| Compound | Symmetry | Case | Functional | Nearest-neighbour distance of Li in the bulk, charge state +1 [Å] | Lowdin charge of Li, bulk defect in charge state +1 [e] |
|---|---|---|---|---|---|
| Si | Fd3̄m, no. 227 | Li interstitial at the 90° Shockley partial dislocation, Burgers vector 1/6⟨112⟩, line along ⟨110⟩, glide plane (111), core structure: glide set, with the double-period reconstruction, one defect per 15.4 Å of line | r²SCAN | 2.44 | 0.75 |
| AlN | P6₃mc, no. 186 | Li interstitial at an a-type TED, Burgers vector 1/3⟨11-20⟩, line along [0001], glide plane (1-100), core structure: 4 ring, one defect per 10.0 Å of line | r²SCAN | 1.92 | 0.85 |